DFT results

Calculations on orthorhombic BaI2 with r2SCAN+SOC yield a r2SCAN band gap with spin-orbit coupling of 3.40 eV. Calculations on orthorhombic Na8Sb2Se in Immm, No. 71 with r2SCAN+rVV10 yield an energy above the hull (EAH) of 29 meV/atom, a cohesive energy (E_coh) of 2.30 eV/atom, a calculated density of 2.91 g/cm3 and a formation energy E_f calculated with spin–orbit coupling (SOC) of -0.720 eV/atom. Experimentally, CaO (Fm-3m) has a refractive index of 1.837 (lime, cubic, at 589 nm) and an electronic permittivity of 3.33 (rocksalt). Calculations on rock-salt CaO in Fm-3m with r2SCAN shifted to the HSE06 gap yield a n(0) of 1.82, a clamped-ion dielectric permittivity ε(∞) of 3.30, a real refractive index (589 nm) of 1.84, an Abbe value of 43, a photon energy hν at the 1 per micron onset of direct absorption of 5.73 eV and a calculated absorption onset relative to the band gap of 0.42 eV. Calculations on tetragonal In2Y in I41/amd, No. 141 with DFT-r2SCAN yield an enthalpy of formation of -0.6 eV/atom.